Simulation summary

orthorhombic LaRu2AlO6 [Pmn21, #31], (110)-oriented surface, 8.9 Å film by PBEsol -> E_vac − E_F 3.97 eV
orthorhombic Ga2AlN2As [Imm2, #44] by PBEsol -> D(E) averaged from about 0.4 eV below to about 0.4 eV above E_F 0.115 states/eV per atom
trigonal VTa4NbC6 [P3m1, #156], neutral Ta vacancy (site 1 of 4), 48-atom cell by HSE06 -> D(E) averaged from about 0.4 eV below to about 0.4 eV above E_F 0.271 states/eV per atom
Ba6SrCa5Mg4 [C2/m] by HSE06 -> calculated electronic band gap 0.00 eV
monoclinic Mg2ZnCdS4 [Cm, #8] by r2SCAN -> bulk modulus K 64 GPa
triclinic HPb2PF10 [P-1, #2], O-on-F substitution (site 3 of 5), 5% O by rVV10 -> total magnetic moment per cell 1 μB, maximum atom-resolved spin moment 0.905 μB
cubic Np4SO3 [Pm-3m, #221], Br-on-S substitution, 1 in 4 by PBEsol+U -> total magnetic moment per cell 66.31 μB, maximum atom-resolved spin moment 3.457 μB
Mo3Zn2N [P4132], O substituting for N, 1 in 4 by HSE06 -> calculated HOMO-LUMO energy gap ΔE_HL 0.000 eV
monoclinic Pt3SnSeS7 [Cm, #8], neutral S vacancy (site 4 of 7), 24-atom cell by HLE16 -> calculated max. energy gap near E_F 0.255 eV, calculated HOMO-LUMO energy gap ΔE_HL 0.255 eV
monoclinic In4S3Se3 [Cm, #8], neutral In vacancy (site 3 of 4), 30-atom cell, from the pure elements by r2SCAN -> formation energy 4.36 eV
Cd3HgSSe3 [Amm2] by HSE06 -> V/N 28.3 Å³/atom
NaAcPb2Se2S2 [Imm2] by HSE06 -> ΔH_f -1.26 eV atom⁻¹
YSiO [R-3m], Sb substituting for Si, 1 in 14 by PBEsol -> substitution energy 1.04 eV
Rb2KTeH [P4/mmm], Bi substituting for Te, 1 in 8 by MS0 (remark: doubtful: differences from other cells or methods may come from unequal k-meshes, smearings or other settings) -> maximum atom-resolved spin moment 0.330 μB
monoclinic Mg2Cd3Te5 [Cm, #8], neutral Mg vacancy (site 2 of 2), 30-atom cell, from the pure elements by PET-MAD-S 1.6 (machine-learned potential) -> formation energy 3.60 eV
orthorhombic Rb2TlBr3 [Immm, #71] by LDA (remark: doubtful: it includes the strain energy of another functional's geometry) -> ΔH_f -1.61 eV atom⁻¹
ZrTiSb2 [P21], neutral Zr-on-Sb antisite (next to 6 Sb, 3 Ti and 4 Zr), 32-atom cell, from the pure elements by PET-OMAD-S (machine-learned potential) -> formation energy 1.65 eV
triclinic AuSbS2 [P-1, #2], (001)-oriented surface, 11.9 Å film by PBEsol -> conduction band minimum below the vacuum level 4.73 eV
Mg2TeS [Cm] by HSE06 -> Hill shear modulus 15.87 GPa, Young's modulus E in the Hill approximation 42.64 GPa, ΔH_mix relative to MgTe (P63mc) and MgS (P63mc) 55.85 meV atom⁻¹, Poisson's ratio (Voigt–Reuss–Hill average) 0.343, longitudinal sound speed in the polycrystalline material 4.610 km s⁻¹, transverse elastic wave velocity in the polycrystal 2.253 km s⁻¹
AgZn2AlO4 [I-42m] by r2SCAN -> lattice parameter a 4.817 Å, c 8.354 Å
In8Ga4Sb5P7 [C2] by r²SCAN+rVV10 -> ΔH_f -0.25 eV atom⁻¹
hexagonal NbAuAl [P63/mmc, #194] by MVS -> D(E) averaged from about 0.2 eV below to about 0.2 eV above E_F 0.614 states/eV per atom
monoclinic CuCdAlTe3 [Cm, #8], (010)-oriented surface, 6.5 Å film by HSE06 -> mean nearest-neighbor separation 2.598 Å, film thickness (nucleus to nucleus) 4.912 Å, shortest nearest-neighbor distance 2.526 Å
CrIr5 [Amm2], (110) surface, 5.7 Å film by PBEsol (remark: doubtful) -> surface energy σ 3.27 J/m²